Calculated properties

cubic Cs2NaVCl6 [Fm-3m, #225] by r2SCAN+U+rVV10 and HSE06 -> εs 6
tetragonal Zn3CoAl8O16 [P-4m2, #115] by r2SCAN+U and HSE06 -> εs 9
Ga2AlVO6 [C2/c] by r2SCAN+U and HSE06 -> εs 10
BaMgAsF [P4/nmm] by r2SCAN meta-GGA -> εs 14
2-MnP4 [P-1, #2] by r2SCAN meta-GGA -> εs 22
orthorhombic Ba3PtSe2 [Immm, #71] by r2SCAN and r2SCAN+rVV10 -> εs 14
tetragonal SrBi2O4 [I41, #80] by r2SCAN meta-GGA -> εs 19
hexagonal Na3Y3(BO3)4 [P63mc, #186] by r2SCAN meta-GGA -> εs 8